In$_6$ZrHf (I4mm), m/n superlattice, m = 1, n = 1; PET-OMat-S (machine-learned potential); volume 22.9 Å³ per atom
Lu$_2$La$_2$SiGeO (I4mm), m/n superlattice, m = 1, n = 1; GGA-PBEsol; volume 22.4 Å³ per atom
SrNa$_2$Se$_2$ (P$\bar{3}$m1); PET-OMat-S (machine-learned potential); volume 28.4 Å³ per atom
Mo3MnInSnC2 (P3m1), 2 + 2 superlattice; PET-OMat-S (machine-learned potential); volume 14.3 Å³ per atom
Mo$_2$Re$_2$TaTi (Pm), m/n superlattice, m = 2, n = 2; PET-OMAD-S (machine-learned potential); volume 16.2 Å³ per atom
NbAsP (P2/m), 1 + 1 superlattice; r²SCAN; volume 17.1 Å³ per atom
AgPO$_2$ (Pm); r²SCAN+D3(BJ); volume 15.0 Å³ per atom
V4Mo2MnFe (Pmm2); HISS; volume 12.8 Å³ per atom
Zr$_3$ScP$_2$ (I4mm); r²SCAN; volume 18.5 Å³ per atom
Ti$_2$C (I4$_1$/amd); r²SCAN; volume 13.4 Å³ per atom
InTlHf$_2$Sc$_4$ (P4/mmm), m/n superlattice, m = 1, n = 1; r²SCAN; volume 22.9 Å³ per atom
Hf2CoIrNi2Si6 (R3m), 2 + 2 superlattice; GGA-PBEsol; volume 14.9 Å³ per atom
LaCsS$_2$ (R$\bar{3}$m); r²SCAN; volume 32.9 Å³ per atom
SnMgO$_3$ (Cmcm); rigid-ion Morse (force field); volume 11.0 Å³ per atom
Co$_2$FeMnGe$_2$ (Pmc2$_1$), m/n superlattice, m = 1, n = 1; MACE-MPA-0 (machine-learned potential); volume 12.8 Å³ per atom
HfTiZnN (P2/m), 1 + 1 superlattice; GGA-PBEsol; volume 14.0 Å³ per atom
Cd$_2$Zn$_2$SeTe$_3$ (R3m), m/n superlattice, m = 2, n = 2; PBEsol+U; volume 29.7 Å³ per atom
CoFeRu$_4$Sc$_6$ (P4/mmm), m/n superlattice, m = 2, n = 2; MACE-MPA-0 (machine-learned potential); volume 16.3 Å³ per atom
Nb3Co (Pm-3n); GGA-PBEsol; volume 15.8 Å³ per atom
WMoN$_4$ (P$\bar{6}$m2), m/n superlattice, m = 2, n = 2; optB86b-vdW; volume 9.5 Å³ per atom
Cd2SeS (P3m1), 3 + 3 superlattice; HSE; volume 27.2 Å³ per atom
Au$_2$Li (Fd$\bar{3}$m); GGA-PBEsol; volume 18.8 Å³ per atom
MnNdGe (P4/nmm); GGA-PBEsol (remark: not the ground state); volume 19.0 Å³ per atom
GaAg$_2$RuSc$_4$ (R$\bar{3}$m); SevenNet-0 (machine-learned potential); volume 19.1 Å³ per atom
Cd$_2$Pb$_4$Se$_3$S$_3$ (Pmmm), m/n superlattice, m = 1, n = 1; GGA-PBEsol; volume 25.1 Å³ per atom
PbSeS (P4/mbm), m/n superlattice, m = 1, n = 1; PET-MAD-S 1.6 (machine-learned potential); volume 25.6 Å³ per atom
GaSc$_2$S (P6$_3$/mmc); GGA-PBEsol; volume 18.8 Å³ per atom
Pd$_2$Pt$_2$W (C2/m); MACE-MPA-0 (machine-learned potential); volume 15.3 Å³ per atom
HfTiZr2S2Se6 (Pm), 1 + 1 superlattice; rev-vdW-DF2; volume 23.6 Å³ per atom
V$_2$HfP (Cmcm); PET-MAD-S 1.6 (machine-learned potential); volume 14.8 Å³ per atom
Zr2CuRh (Cmmm), 1 + 1 superlattice; MACE-MPA-0 (machine-learned potential); volume 17.7 Å³ per atom
AuAg (Pmma), m/n superlattice, m = 3, n = 3; r²SCAN; volume 17.5 Å³ per atom